First-principles data

| Formula | Case | Method | Remark | Thermochemical threshold at 0 K [eV] |
|---|---|---|---|---|
| the gas-phase ion-pair formation e⁻ + 1,3,5-C6H3F3 → C6H3F2⁺ (SMILES Fc1c[c]cc(F)c1) + F⁻ + e⁻ | parent molecule: 1,3,5-trifluorobenzene | CCSD(T)//ωB97X-D3(BJ) | not checked against measurements | 10.99 |
| gas-phase dissociative ionization e⁻ + Zn(nPr) → Zn + nPr⁺ (rearranged) + 2 e⁻ | - | r²SCAN-D4//ωB97X-D3(BJ) | not checked against measurements | 7.77 |
| gas-phase dissociative electron attachment e⁻ + SiF2(OEt) → SiF(OEt) + F⁻ | - | B2GP-PLYP-D3(BJ)//ωB97X-D3(BJ) | not checked against measurements | 1.15 |
| Cl-loss channel forming PbCl3⁻ in DEA to gaseous PbCl4 | - | PBE0-D3(BJ)//ωB97X-D3(BJ) | not checked against measurements | -2.18 |
| gas-phase dissociative ionization e⁻ + APTES → CH3CH2OSi(OCH2CH3)CH2CH2CH2NH2 + OEt⁺ (rearranged) + 2 e⁻ | parent molecule: (3-aminopropyl)triethoxysilane | B2GP-PLYP-D3(BJ)//ωB97X-D3(BJ) | not checked against measurements | 11.46 |
| dissociative ionization of gaseous NbBr by electron impact to give Nb + Br⁺ + 2 e⁻ | - | CCSD(T)//ωB97X-D3(BJ) | not checked against measurements; includes a large, rough spin-orbit shift | 15.56 |
| gas-phase dissociative ionization e⁻ + VO(OiPr)2 → VO(OiPr)⁺ + OiPr + 2 e⁻ | - | PBE0-D3(BJ)//ωB97X-D3(BJ) | not checked against measurements | 11.77 |
| electron-induced dipolar dissociation of gaseous O3 into O⁻ and O2⁺ | parent molecule: ozone | PBE0-D3(BJ)//ωB97X-D3(BJ) | not checked against measurements | 11.72 |